## Nb₈Ni in I4/mmm, no. 139
HSE06 results
volume per atom: 17.0 Å3/atom

## YGaI₂Cl₂ in P1̄, no. 2
LDA results
volume per atom: 32.1 Å3/atom

## V₂FePt₆ in P6̄2m, no. 189
PBEsol results
remark: not the ground state
volume per atom: 14.1 Å3/atom

## BeZnSe2 in Pmc21
mBEEF results
volume per atom: 19.9 Å3/atom

## LiCd₃Ti₄Al₄Ga₄ in Fmm2, no. 42
MACE-MPA-0 (machine-learned potential) results
volume per atom: 16.5 Å3/atom

## Cd6SnO8 in Fm-3m
PBEsol results
volume per atom: 13.7 Å3/atom

## Cd₂Zn₃SSe₄ in C2, no. 5
HSE06 results
volume per atom: 24.6 Å3/atom

## Ba₅SrS₅O in Cm, no. 8
r2SCAN+D3(BJ)-ATM results
volume per atom: 29.9 Å3/atom